Simulation summary

| Formula | Case | Method | Remark | Stable charge across the gap of Si [e] |
|---|---|---|---|---|
| N_Si at a Si dangling-bond site backed by three Si atoms near the Si(001)/HfO2 interface | in the silicon, 0.6 Å away from interface 1 with HfO2, top (001) face | TASK | one site in one model; shallow levels aren't counted | 0.00 |
| Si dangling bond (backed by two Si and one O) with added CH3 near the interface of HfO2/SiO2 on Si(001) | in the silicon, 0.6 Å away from interface 1 with SiO2, top (001) face | r²SCAN | one site in one model; shallow levels aren't counted; a lower structure may be missing | 0.00 |
| missing O atom near the interface of a Si4O5N2 film on Si(001) | 1.5 Å from interface 1 in a-Si4O5N2, coordinated by 2 Si | HISS | one site in one model; shallow levels aren't counted | 0.00 |
| a Si dangling bond (backed by three O) with added F near the interface of SiO2 on Si(110) | 4.3 Å into the amorphous SiO2 from interface 2 | r²SCAN | one site in one model; shallow levels aren't counted; a lower structure may be missing | 0.00 |